compound & space group & system & theory & remark & result \\
\hline
formation of [VOF(H2O)4]⁺ by H⁺-coupled single-electron reduction of [VOF(OH)(H2O)3]⁺ in water & - & - & ωB97M-V/SMD//B3LYP-D4 with no outer waters & this method missed its lab check; the method's mean absolute error on like measurements is 0.49 V & standard reduction potential vs SHE 1.47 V \\
decomposition of surface-bound CH2OH to CH2* and OH* on Ru/Si-terminated CsCl-type RuSi (110) & - & - & optB88-vdW//rev-vdW-DF2 & not checked against measurements & reaction energy (each species adsorbed separately) -0.58 eV \\
amorphous InGaZnO4 & - & In atom (bonded to 5 O; 3.81 Å from the defect) at an O vacancy holding one H (charge -1; as H on metal; the missing O was bonded to 1 In, 1 Ga and 1 Zn; nearest metals In at 1.5 Å, Ga at 1.6 Å, Ga at 2.6 Å, Ga at 3.5 Å and Ga at 3.6 Å) & HSE06 on r2SCAN geometries & such values missed their lab check, which had only other elements; a learned potential made the glass; the structure isn't a minimum in HSE06; metals trap two of the electrons, and in HSE06 such forms are almost never as stable as charge +1 & quadrupole coupling C_Q of ¹¹⁵In 288 MHz \\
gas-phase DEA channel CH2FCHF2 + e⁻ → CH2FCHF⁻ (as loosely bound fragments) + F & - & parent molecule: 1,1,2-trifluoroethane & PBE0-D3(BJ)//ωB97X-D3(BJ) & not checked against measurements & thermochemical threshold energy at 0 K 3.00 eV \\
bare (0001) surface of α-Al2O3 & - & surface Al atom (bonded to 3 O, and to N of the adsorbate; 0.3 Å above the adsorbate-free surface's top heavy atom) beside intact adsorbed N2H4, coverage 0.73 per nm² & r2SCAN on r2SCAN+rVV10 geometries & - & Bader charge of Al (ground state) 2.46 e; Bader charge of Al (with the core hole, counting its charge) 2.94 e \\
amorphous In-Ga-Zn oxide (In:Ga:Zn = 1:4:1) & - & O atom (bonded to 3 Ga; 2.94 Å from the defect) at an O vacancy (charge +2; the missing O was bonded to 1 In and 2 Ga; nearest metals In at 2.2 Å, Ga at 2.7 Å, Ga at 2.8 Å, In at 3.3 Å and Ga at 3.5 Å) & DFT-r2SCAN & not checked against measurements; a learned potential made the glass; without the cell's charged background, about 0.2 eV higher per unit of positive charge; with the core hole its sign may differ & initial-state O 1s binding-energy shift (relative to its element's mean in the defect-free film) 0.47 eV; initial-state O 1s binding-energy shift (relative to the same atom without the defect) 0.05 eV \\
diamond cubic Si & Fd-3m & interstitial Cu, in its lowest form at each charge & DD-r2SCAN & - & isotropic principal value of the elastic dipole (positive if it expands the crystal) (charge 0) 2.6 eV \\
the aqueous equilibrium C3H6NO2S⁻ ⇌ C3H5NO2S²⁻ + H⁺ & - & ligand, in any protonation state: L-cysteinate & DLPNO-CCSD(T)/CBS//B3LYP-D4 plus ωB97M-V/SMD solvation with no outer waters and a literature proton hydration energy & the same calculation in ωB97M-V/SMD missed its lab check; the method's mean absolute error on like measurements is 3.2 log units & pKa at 25 °C 19.8 \\
gaseous ZnH(iPr) & - & name: hydrido(isopropyl)zinc & ωB97M-V//ωB97X-D3(BJ) & - & C 2p share of the orbital emptied by vertical ionization 56 %; H 1s share of the orbital emptied by vertical ionization 34 %; share of the orbital emptied by vertical ionization that lies outside the free atoms' occupied shells 4 %; root-mean-square radius of the orbital emptied by vertical ionization 1.9 Å \\
substitutional fluorine impurity (F_O) in an amorphous oxide of In and Ga in the atomic ratio 1:5 & - & at an O site originally bonded to Ga at 1.85 Å, Ga at 1.87 Å, Ga at 1.95 Å, Fermi level at the conduction band minimum, against ½F2 and ½O2 & HISS & a learned potential made the glass; not checked against measurements; one site in one model; may include the glass's own relaxation; the ion has left its site, so it's more like an interstitial near a neutral vacancy & formation energy (charge -1) 0.40 eV \\
CH3C(CH)NCCH* on Co/Si-terminated CoSi(100) & - & - & optB88-vdW//rev-vdW-DF2 & the same calculation in rev-vdW-DF2 missed its lab check & formation energy (against CH4(g), NH3(g) and H2(g)) 5.76 eV \\
P21/c monoclinic ZrO2 with cation-site Y (3.12%) and anion-site F (1.56%) & - & stress-free, one quasi-random Zr31YO63F cell & DFT (LDA) & not checked against measurements & energy relative to the polar Pca21 phase -36.1 meV per formula unit \\
(001) surface of SnF4 & - & reaction Sn(CH3)* + F* + Al(CH3)3(g) → Sn(CH3)2* + AlF(CH3)2(g) at a top Sn atom (originally bonded to 6 F), 1.65 nm² cell & r2SCAN+rVV10 & not checked against measurements; a state may be metastable & reaction energy of the ligand's uptake -0.20 eV \\
hole-induced peroxide defect in amorphous In2O3 (self-trapped holes, net charge +2) & - & mean over sites at the top of the valence band & HISS & a learned potential made the glass; not checked against measurements, and a related check on crystals missed & transition level below conduction band (+2/0) 1.53 eV; transition level above valence band (+2/0) 1.40 eV \\
pristine Cu(111) & - & methoxo(methyl)bis(methylcyclopentadienyl)hafnium adsorbed on a full inhibitor layer of ethanol (bound by EtOH → C2H5O* + ½ H2; 4.7 per nm²), less one molecule per cell,, 1.48 nm² cell & optB88-vdW//r2SCAN+rVV10 & not checked against measurements; the inhibitors move aside, over an unknown barrier & molecular adsorption energy (negative if bound) -1.17 eV \\
the reaction cyclo[C(CH2CH3)CH2CH2CH2CH]* → cyclo[C(CH2CH3)CH2CH2CHCH]* + H* on Ru(10-11) & - & - & harmonic transition-state theory on RPBE//rev-vdW-DF2 & - & log10 of the forward rate constant in s⁻¹ (200 °C) 10.7; log10 of the forward rate constant in s⁻¹ (300 °C) 11.1; log10 of the forward rate constant in s⁻¹ (400 °C) 11.4; log10 of the backward rate constant in s⁻¹ (300 °C, per site at unit coverages) 5.9; log10 of the reaction probability per collision from the gas (300 °C) -7.4 \\
gas-phase dissociation HCOOMe → CH2OCHO + H & - & parent molecule: methyl formate & PBE0-D3(BJ)//ωB97X-D3(BJ) & not checked against measurements & bond dissociation energy at 0 K 4.04 eV \\
the reaction 1/2 [NiCl2]2(g) + 2 SiH2I2(g) → NiSi(s) + SiCl2(g) + 2 H2(g) + 2 I2(g) & - & - & ωB97M-V with measured sublimation enthalpies and rev-vdW-DF2's formation energy of the solid & this method missed its lab check & reaction enthalpy at 298 K 1.05 eV \\
pristine W(110) & - & full inhibitor layer of benzoic acid (bound by PhCOOH → C7H5O2* + ½ H2), 1.48 nm² cell, 2.0 molecules per nm² & r2SCAN+rVV10 & - & diameter of the widest opening once the most weakly held molecule is removed 6.6 Å; fraction of the surface covered by the molecules' van der Waals spheres 0.88; diameter of the widest opening 1.3 Å; mean height of the molecules' top atoms above the surface 2.9 Å \\
amorphous indium-zinc oxide (1:3 In:Zn) & - & O atom (bonded to 4 Zn; 3.39 Å from the defect) at an O vacancy (charge +2; the missing O was bonded to 1 In and 3 Zn; nearest metals Zn at 1.9 Å, In at 2.6 Å, Zn at 2.7 Å, Zn at 2.7 Å and Zn at 3.1 Å) & DFT-r2SCAN & not checked against measurements; a learned potential made the glass; without the cell's charged background, about 0.2 eV higher per unit of positive charge; with the core hole its sign may differ & initial-state O 1s binding-energy shift (relative to its element's mean in the defect-free film) -0.46 eV; initial-state O 1s binding-energy shift (relative to the same atom without the defect) 0.11 eV \\
the aqueous cleavage of the Si-O bond of Si(OSi(OH)3)2F-OSi(OH)3 (a cluster model of SiO2) by F⁻ & - & 3 further explicit waters, etchant at 1 mol/L, associative path & r2SCAN-D4/SMD//B3LYP-D4 & this method missed its lab check & Gibbs energy barrier at 25 °C (largest rise from the reactants or any minimum reached first) 73.1 kJ/mol; log10 of the Eyring rate per bond in s⁻¹ (25 °C, 1 mol/L of etchant) 0.0 \\
fluorinated wurtzite ZnO(10-10) with 11.9 F/nm² & - & reaction Zn(NMe2)* + F* → Zn vacancy + ZnF(NMe2)(g) at a top Zn atom (originally bonded to 4 F and 1 O), 1.34 nm² cell & r2SCAN+rVV10 & not checked against measurements; the surface is metastable, as it has a lower form & desorption energy of the etch product 3.39 eV \\
scandium trialuminide & Pm-3m, #221 & free-standing (111) nanofilm (thickness 3.07 nm), 13 atomic layers, with 3.5 N atoms/nm² adsorbed in an ordered layer on the top face & PBEsol on rescaled r2SCAN geometries & this method missed its lab check on elements' work functions & work function (mean of the top and bottom faces) 4.53 eV \\
clean monoclinic WO3(001) & - & ordered monolayer of the phosphonic acid C12H24F3O3P (R-PO(OH)2 → RPO3H* + H*, R = 12,12,12-trifluorododecyl, H* on a surface anion), 1.84 molecules per nm², 1 per cell & r2SCAN+rVV10 on rev-vdW-DF2 geometries & this kind of calculation missed its lab check; such changes were mostly too negative; protons moved, so the layer isn't quite the equation's product & change in work function on coating (the step in the vacuum level, with no band bending) -0.97 eV \\